* (111)-oriented germanium in which every top surface atom carries one H atom, etch step (*Ge)2GeH2 → the surface without it + GeH2(g) (GeH2 leaving; once the site has reacted with 1 H2), 1.25 nm² cell: r2SCAN+rVV10 (remark: this method missed its lab check on barriers; a lower path may exist; includes the relief of any strain from the step before; no saddle was found) reaction barrier 3.45 eV